Simulation summary

| Formula | Space group | Functional | Result |
|---|---|---|---|
| Ca2PdSi2 | C2/m | DFT-r2SCAN | imaginary part of the interband dielectric function at 0.5 eV 40; imaginary part of the interband dielectric function at 0.75 eV 20; imaginary part of the interband dielectric function at 1 eV 13; imaginary part of the interband dielectric function at 1.25 eV 11; imaginary part of the interband dielectric function at 1.5 eV 12; imaginary part of the interband dielectric function at 2 eV 11 |
| WBaN3 | P1, no. 1 | r²SCAN+SOC | SOC-induced valence-band spin splitting 0.00 meV; linear-in-k valence-band spin-splitting parameter 0.07 eV Å; spin-splitting energy ΔE (CB) 180 meV |